{"formula": "Tm2NiS4", "sg": "Fd-3m", "xc": "GGA-PBE", "remark": "4f levels left out", "computed lowest unoccupied minus highest occupied band energy on the Brillouin-zone sampling grid (can exceed the band gap, 0 if smaller than 0.1 eV) [eV]": 0.00}
{"formula": "Cs₂F₈FeMn", "sg": "P2₁/c", "xc": "PBE+U", "computed lowest unoccupied minus highest occupied band energy on the Brillouin-zone sampling grid (can exceed the band gap, 0 if smaller than 0.1 eV) [eV]": 2.00}
{"formula": "CuFeGe₂O₆", "sg": "C222", "xc": "PBE+U", "computed lowest unoccupied minus highest occupied band energy on the Brillouin-zone sampling grid (can exceed the band gap, 0 if smaller than 0.1 eV) [eV]": 0.49}
{"formula": "TbMn9In2", "sg": "P63/mmc", "xc": "GGA-PBE", "remark": "4f levels left out", "computed lowest unoccupied minus highest occupied band energy on the Brillouin-zone sampling grid (can exceed the band gap, 0 if smaller than 0.1 eV) [eV]": 0.00}
{"formula": "LuNi9Si4", "sg": "I4/mcm", "xc": "GGA-PBE", "computed lowest unoccupied minus highest occupied band energy on the Brillouin-zone sampling grid (can exceed the band gap, 0 if smaller than 0.1 eV) [eV]": 0.00}
{"formula": "CrF₆O₃V₂", "sg": "Cc", "xc": "PBE+U", "computed lowest unoccupied minus highest occupied band energy on the Brillouin-zone sampling grid (can exceed the band gap, 0 if smaller than 0.1 eV) [eV]": 2.15}
{"formula": "CaMn₃O₁₂Si₄", "sg": "Im3̄", "xc": "PBE+U", "computed lowest unoccupied minus highest occupied band energy on the Brillouin-zone sampling grid (can exceed the band gap, 0 if smaller than 0.1 eV) [eV]": 3.41}
{"formula": "Fe2CoMo3O12", "sg": "Cmm2", "xc": "PBE+U", "computed lowest unoccupied minus highest occupied band energy on the Brillouin-zone sampling grid (can exceed the band gap, 0 if smaller than 0.1 eV) [eV]": 1.38}